Computed values

crystal	symmetry	theory	shear modulus μ [GPa]	elastic modulus [GPa]
Na$_{2}$MgGeO$_{4}$	Pc	r2SCAN	33	86
BaAl$_{2}$O$_{4}$	P6$_{3}$22	r2SCAN	40	105
Fe7Ga3	C2/m	r2SCAN	50	135
ThAuSi	P$\bar{6}$m2	r2SCAN	66	168
ErFe6Sn4Ge2	P6/mmm	r2SCAN	67	167
Mn$_{5}$B$_{3}$	I4/mcm	r2SCAN	167	389
InSbSe	Pm	r2SCAN+rVV10	11	28
TiVC$_{2}$	R$\bar{3}$m	PBEsol	218	525
BiIrSe	P2$_{1}$3	r2SCAN	76	191
Pd$_{7}$B$_{3}$	P6$_{3}$mc	r2SCAN	56	153
Hf$_{2}$Zr$_{2}$O	P4/mmm	r2SCAN	78	196
Ti$_{2}$Be$_{2}$Ga	Cmmm	r2SCAN	94	228